First-principles data

According to r2SCAN, an O atom (bonded to 2 In and 2 Zn; to 2 In and 1 Zn without the defect; 3.00 Å from the defect) at interstitial H (charge -1; as H on metal; nearest metals In at 1.9 Å, Zn at 2.1 Å, Ga at 2.1 Å, Zn at 2.3 Å and In at 3.1 Å) in InGaZnO4 with an amorphous structure (remark: not checked against measurements; a learned potential made the glass; usually not the lowest form at this charge; without the cell's charged background, about 0.2 eV higher per unit of positive charge; with the core hole its sign may differ) has an initial-state contribution to the O 1s binding energy shift from the average over O atoms in the defect-free film of -0.38 eV and an initial-state oxygen 1s core-electron binding energy minus that of the same atom without the defect of -0.05 eV.
According to r2SCAN, an O atom (bonded to 1 In, 1 Ga and 2 Zn; 2.54 Å from the defect) at an O vacancy holding one H (charge -1; as H on metal; the missing O was bonded to 1 Ga and 3 Zn; nearest metals Ga at 1.6 Å, Zn at 1.6 Å, Ga at 2.0 Å, Ga at 3.2 Å and Ga at 3.3 Å) in amorphous mixed oxide of indium, gallium and zinc in the atomic proportions 1:3:2 (remark: not checked against measurements; a learned potential made the glass; it may ionize in a larger cell; metals trap two of the electrons, and in HSE06 such forms are almost never as stable as charge +1; without the cell's charged background, about 0.2 eV higher per unit of positive charge; with the core hole its sign may differ) has an initial-state contribution to the O 1s binding energy shift from the average over O atoms in the defect-free film of -0.03 eV and an initial-state oxygen 1s core-electron binding energy minus that of the same atom without the defect of 0.11 eV.
At the r2SCAN level, an O atom (bonded to 2 Ga and 2 Zn; 3.07 Å from the defect) at an O vacancy holding one H (charge -1; as H on metal; the missing O was bonded to 1 In, 2 Ga and 1 Zn; nearest metals Ga at 1.7 Å, Ga at 1.7 Å, Zn at 1.9 Å, In at 2.6 Å and Ga at 3.2 Å) in amorphous mixed oxide of indium, gallium and zinc in the atomic proportions 1:3:6 (remark: not checked against measurements; a learned potential made the glass; metals trap two of the electrons, and in HSE06 such forms are almost never as stable as charge +1; without the cell's charged background, about 0.2 eV higher per unit of positive charge; with the core hole its sign may differ) shows an initial-state contribution to the O 1s binding energy shift from the average over O atoms in the defect-free film of 0.20 eV and an initial-state oxygen 1s core-electron binding energy minus that of the same atom without the defect of -0.11 eV.
At the r2SCAN level, an O atom (bonded to 3 Ga; 3.10 Å from the defect) at interstitial H (charge -1; as a hydroxyl; nearest metals Ga at 2.2 Å, Ga at 2.7 Å, Ga at 3.0 Å, Ga at 3.2 Å and Ga at 3.3 Å) in amorphous Ga2O3 (remark: not checked against measurements; a learned potential made the glass; metals trap two of the electrons, and in HSE06 such forms are almost never as stable as charge +1; includes a lasting rearrangement of the glass; without the cell's charged background, about 0.2 eV higher per unit of positive charge; with the core hole its sign may differ) shows an initial-state contribution to the O 1s binding energy shift from the average over O atoms in the defect-free film of 0.14 eV and an initial-state oxygen 1s core-electron binding energy minus that of the same atom without the defect of -0.52 eV.
At the r2SCAN level, an O atom (bonded to 3 In and 1 Ga; 2.72 Å from the defect) at an O vacancy holding one H (charge -1; as H on metal; the missing O was bonded to 3 In and 1 Ga; nearest metals In at 2.0 Å, Ga at 2.1 Å, In at 2.5 Å, In at 3.3 Å and In at 3.6 Å) in indium gallium oxide (amorphous, 3 In per 1 Ga) (remark: not checked against measurements; a learned potential made the glass; it may ionize in a larger cell; metals trap two of the electrons, and in HSE06 such forms are almost never as stable as charge +1; includes a lasting rearrangement of the glass; without the cell's charged background, about 0.2 eV higher per unit of positive charge; with the core hole its sign may differ) shows an initial-state contribution to the O 1s binding energy shift from the average over O atoms in the defect-free film of 0.01 eV and an initial-state oxygen 1s core-electron binding energy minus that of the same atom without the defect of -0.19 eV.
According to r2SCAN, an O atom (bonded to 3 In; 3.81 Å from the defect) at interstitial H (charge +1; as a hydroxyl; nearest metals In at 2.7 Å, In at 2.8 Å, In at 3.1 Å, In at 3.2 Å and In at 3.2 Å) in In2O3 with an amorphous structure (remark: not checked against measurements; a learned potential made the glass; includes a lasting rearrangement of the glass; without the cell's charged background, about 0.2 eV higher per unit of positive charge; with the core hole its sign may differ) has an initial-state contribution to the O 1s binding energy shift from the average over O atoms in the defect-free film of 0.27 eV and an initial-state oxygen 1s core-electron binding energy minus that of the same atom without the defect of 0.04 eV.
At the r2SCAN level, an O atom (neighbours In at 2.10 Å (which has 5 O), In at 2.12 Å (5 O), In at 2.12 Å (5 O), In at 2.52 Å (6 O); 2.74 Å from the defect) at an O vacancy (charge +2; the missing O was bonded to 3 In and 1 Zn; nearest metals In at 2.3 Å, In at 2.4 Å, In at 2.4 Å, Zn at 2.7 Å and Ga at 3.6 Å) in amorphous In-Ga-Zn oxide (In:Ga:Zn = 4:1:1) (remark: not checked against measurements; a learned potential made the glass; includes a lasting rearrangement of the glass; without the cell's charged background, about 0.2 eV higher per unit of positive charge; with the core hole its sign may differ) shows an initial-state contribution to the O 1s binding energy shift from the average over O atoms in the defect-free film of 0.49 eV and an initial-state oxygen 1s core-electron binding energy minus that of the same atom without the defect of 0.58 eV.